compound; space group; case; method; remark; result
cubic Ir; Fm-3m; substitutional Ti solute on the Ir site at a coherent (111) twin boundary; RPBE on r2SCAN geometries; "not checked against measurements; the reference site may not be converged"; "E_seg at the site nearest the fault plane, negative for binding -0.110 eV; segregation energy at the lowest-energy site near the fault (negative = bound) -0.140 eV"
wz-GaN:Zn,Hf with 25% Zn and 25% Hf as percentages of all cation sites; -; stress-free, one quasi-random Ga24Zn12Hf12N48 cell; HSE06; not checked against measurements; "a-axis lattice constant 3.320 Å; c 5.217 Å"
amorphous 1:3:2 indium-gallium-zinc oxide; -; "In atom (neighbours O at 2.10, 2.14, 2.14, 2.23, 2.24 and 2.45 Å; nearest metal Ga at 3.09 Å; 2.8 Å from the defect) at interstitial H (charge 0; as H on metal; nearest metals Zn at 1.7 Å, Zn at 1.9 Å, Zn at 2.7 Å, In at 2.8 Å and Zn at 2.8 Å)"; HSE06 on r2SCAN geometries; "a learned potential made the glass; this method's Ga and In couplings were 30 to 70% too small in two measured radicals; the isotropic part lacks core polarization; this form is never the stable one in HSE06"; "¹¹⁵In Fermi contact hyperfine coupling -24.8 MHz; principal value of A(¹¹⁵In) with the smallest magnitude -24.1 MHz; principal value of A(¹¹⁵In) with the second-largest magnitude -24.9 MHz; ¹¹⁵In A-tensor principal value (largest by absolute value) -25.4 MHz"
gaseous NBr3; -; name: nitrogen tribromide; CCSD(T)//ωB97X-D3(BJ); -; vertical IP 9.75 eV
HF adsorbed on amorphous Al2O3 with 7.2 F per nm²; -; coverage 0.90 per nm², intact; r2SCAN+rVV10; "not checked against measurements; one small patch, and a learned potential made the glass; the surface is metastable, as it has a lower form; at best metastable, as a reacted form is lower in r2SCAN+rVV10; a bond of the surface opens"; adsorption energy, defined as E(adsorbate/surface) − E(surface) − E(free adsorbate) -1.00 eV
cubic Mo; Im-3m; under a constant hydrostatic pressure of 4 GPa, in tension along [100], other stresses relaxed, stress and strain counted from the hydrostatic state; PBEsol; not checked against measurements; "theoretical tensile strength, taken at the first true-stress peak 31.1 GPa; engineering strain corresponding to the ideal tensile strength 12.5 %"
shorted SrRuO3(001)/PbTiO3(001)/SrRuO3(001) MFM stack (tetragonal P4mm ferroelectric, RuO2 electrode termination); -; 13 cation planes thick, ending in PbO, cubic perovskite SrRuO3 strained to fit the film, abrupt single-domain model; spin-polarized r2SCAN+rVV10 on geometries relaxed without spin; "the same calculation in r2SCAN+rVV10 missed its lab check; a band edge is near the Fermi level in r2SCAN+rVV10, so carriers may spill into the film; includes any change in the interface's bonding"; Φ_n(P away from electrode) − Φ_n(P toward electrode) 0.98 eV
the reaction SiBr2Cl* → SiBr2* + Cl* on Si-terminated TiSi(210) (axes b < c < a); -; -; harmonic transition-state theory on r2SCAN+rVV10//rev-vdW-DF2; the same calculation in rev-vdW-DF2 missed its lab check on barriers; "log10 k_fwd (s⁻¹) at 200 °C 10.1; log10 k_fwd (s⁻¹) at 300 °C 10.6; log10 k_fwd (s⁻¹) at 400 °C 10.9; log₁₀(k_−1/s⁻¹), reverse step, per site with θ = 1 for each reacting adsorbate, T = 300 °C 9.4"
Si_Ru substitutional defect at the Σ9 (221)[1-10] symmetric tilt GB in RuAl (CsCl type); -; one solute atom per 0.80 nm²; PBEsol; not checked against measurements; ΔW_sep per solute atom (Rice-Wang), solute at the most stable site of either fracture surface, negative for embrittlement -1.33 eV
a Si dangling bond (backed by three O) near the interface of SiO2 on Si(001); -; 3.1 Å into the amorphous SiO2 from interface 1, total charge 0, reaction: Si• + H2 → Si-H + H; RPBE; "one path at one site in one model; an end point may not be fully relaxed; the products have a lower arrangement; the same calculation in HSE06 missed its lab check"; formation energy of the final state from the neutral dangling bond and gas-phase H2 0.56 eV
clean W(110) vs. a-Si3N4 bearing 4.3 NH2/nm² and 4.3 NH/nm²; -; "initial uptake of tricarbonyl(cycloheptatriene)molybdenum after the inhibitor 3-hexyne (100 Pa; a full layer wherever it stays), precursor at 10 Pa"; transition-state theory on rev-vdW-DF2//r2SCAN+rVV10 (no better than guessing on published processes); "this method missed its lab check on sticking probabilities; first steps on ideal surfaces, not a film's selectivity; one patch of a glass that a learned potential made; the limits are for a further step that takes 1 s or no time; the slab has a lower form; this approach missed its lab check on selectivity; uptake on W(110) is rough"; "log10 uptake-rate ratio, W(110) over Si3N4, at 150 °C (lower bound) -28.1; log10 uptake-rate ratio, W(110) over Si3N4, at 250 °C (lower bound) -23.2; log10 uptake-rate ratio, W(110) over Si3N4, at 350 °C (lower bound) -19.9; upper end of the range of log10(rate on W(110) / rate on Si3N4) for uptake at 150 °C -8.0; upper end of the range of log10(rate on W(110) / rate on Si3N4) for uptake at 250 °C -7.0; upper end of the range of log10(rate on W(110) / rate on Si3N4) for uptake at 350 °C -6.3"
F-terminated amorphous SiO2 (4.1 F nm⁻²); -; reaction F* + aniline → NHPh* + HF, 1.45 nm² cell; r2SCAN+rVV10; "this method missed its lab check on barriers; one patch of a glass that a learned potential made; the slab has a lower form"; "E_TS − E_IS, with the adsorbed state as initial state (IS) 1.42 eV; apparent activation energy relative to the separated reactants 0.71 eV"
single Mo atom on suspended pristine single-layer 1H-WSe2, 6% biaxial tension applied; -; -; HSE06+rVV10 on r2SCAN+rVV10 geometries; "not checked against measurements; may not be converged; a trap on the path costs more to leave"; E_b for penetration through the sheet, from the landing site 0.23 eV
gaseous La(SH); -; name: (sulfanyl)lanthanum; ωB97M-V without VV10//ωB97X-D3(BJ); "not checked against measurements; spin-contaminated"; static electronic polarizability (α_xx + α_yy + α_zz)/3 29.4 Å3
MIM structure with a monoclinic HfO2(010) dielectric, TiN(001) electrodes and 3.7 × 10¹⁴ cm⁻² of excess O; -; "Ti atom (bonded to 6 N at 2.10 to 2.15 Å; 4.2 Å into the electrode from the electrode's outer plane) in a stack"; LAK ΔSCF on r2SCAN geometries; "atoms' shifts narrowly missed their lab check; one small model of the interface"; "Ti 2p3/2 CEBE (zero at E_F, scale calibrated to one measured line) 454.84 eV; ΔE_B(Ti 2p) relative to the mean line inside the electrode 0.00 eV"
GaN (space group P63mc) with 2.08% Cd occupancy of the Ga sites (9.2×10²⁰ Cd atoms per cm³); -; periodic array of neutral dopants, at the undoped r2SCAN lattice, no spin-orbit coupling; LAK on r2SCAN geometries; the same calculation in HSE06 missed its lab check; upward shift of the absorption onset energy -0.017 eV
Zr4Al3; P6/mmm; off-center Cl on Zr's site, the 2d Zr site; r2SCAN; not checked against measurements; "formation energy relative to the most stable Cl site in the extreme Zr-rich limit, where a native defect has zero formation energy 2.54 eV; formation energy relative to the most stable Cl site in the extreme Al-rich limit, where a native defect has zero formation energy 0.60 eV; ΔE_f relative to the most stable Cl site (midpoint chemical potentials) 0.98 eV"
clean (110)-oriented NiAl surface; -; Cl atom (bonded to Al and Ni of the surface) of reacted SiMe2Cl2 (split into C2H6ClSi (on Al and Ni) and Cl (on Al and Ni)), coverage 1.08 per nm²; RPBE ΔSCF on r2SCAN+rVV10 geometries; "its lab check passed, but had no case like this; other products may be lower"; chlorine 2p3/2 electron binding energy below the Fermi level after calibration against a single experimental peak 198.57 eV
Ti substituting for one Si atom at a depth of 5.4 Å in Sc-terminated ScSi(010); -; axes c < a < b; RPBE on rescaled rev-vdW-DF2 geometries; "the same calculation in rev-vdW-DF2 missed its lab check on pure metals; run without spin, though it may be magnetic"; E_f(Ti_Si) with respect to solid Ti and Si 3.00 eV
monoclinic HfO2; P21/c; Al on Hf's site, charge -1, no free-carrier scattering, 1e20 defects/cm³, 300 K, relaxation-time approximation; PBEsol (partly with r2SCAN force constants) + T-matrix and Boltzmann transport; "the same calculation in r2SCAN missed its lab check on dopants that give free carriers; the defect's scattering is probably a little low; the host's anharmonic force constants fit less well than usual"; "upper cutoff frequency for 50% of the cumulative phonon thermal conductivity 2.1 THz; phonon MFP Λ at κ_cum/κ_L = 50% 40 nm"
c-BN; -; titanium incorporated on the boron sublattice; HSE06; -; "shortest Ti–N separation, defect charge +1 1.80 Å; Ti off-site displacement, q = +1 0.02 Å; shortest Ti–N separation, defect charge 0 1.83 Å; Ti off-site displacement, q = 0 0.02 Å; shortest Ti–N separation, defect charge -1 1.87 Å; Ti off-site displacement, q = -1 0.05 Å"
Al(C2H5)2(dmap) adsorbed on Al-terminated θ-CuAl2(001); -; dmap: 1-dimethylamino-2-propoxide; optB88-vdW//rev-vdW-DF2; the same calculation in rev-vdW-DF2 missed its lab check; "energy of adsorption (negative = exothermic) -1.93 eV; energy of formation from Al(s), CH4(g), H2O(g), NH3(g) and H2(g) 3.53 eV"
gas-phase reaction LuI3 → LuI2 + I; -; -; a collision-limit estimate on CCSD(T)//PBE0-D3(BJ); not checked against measurements; "log10 of an upper bound on the high-pressure rate constant in s⁻¹ at 200 °C -23.2; log10 of an upper bound on the high-pressure rate constant in s⁻¹ at 300 °C -16.2; log10 of an upper bound on the high-pressure rate constant in s⁻¹ at 400 °C -11.2"
the aqueous cleavage of the Y-O bond of Y(OH)2(H2O)-OY(OH)2(H2O) (a cluster model of Y2O3) by H3PO4; -; 3 further explicit waters, etchant at 1 mol/L, a path on which the metal first binds the new group; r2SCAN-D4/SMD//B3LYP-D4; "this method missed its lab check; no saddle was found, so a constrained structure stands in for it; in ωB97M-V/SMD it lies below a neighboring minimum, so is no barrier from that side; includes the metal's uptake of water; the metal may hold too few waters; forms with a further bridge, which can be much lower, were left out"; ΔG of TS1 for Y-O bond formation at 25 °C with respect to the separate reactants -123.9 kJ/mol